Co(Me-amd)2 adsorbed on Si-terminated CoSi2(111) precovered with 5.4 CH3 per nm², 1.49 nm² cell, Me-amd: N,N'-dimethylacetamidinate / rev-vdW-DF2 (remark: the surface itself rearranges; an adsorbed state may be short-lived) / shortest adsorbate-to-substrate Co–Si bond distance: 2.09 angstrom / minimum Co-Co bond length between adsorbate and surface: 2.58 angstrom / shortest adsorbate-to-substrate N–Si bond distance: 1.84 angstrom / longest carbon-nitrogen bond length in the adsorbate: 1.46 angstrom / internal C-C bond length of the adsorbate: 1.51 angstrom / longest cobalt-nitrogen bond length in the adsorbate: 1.95 angstrom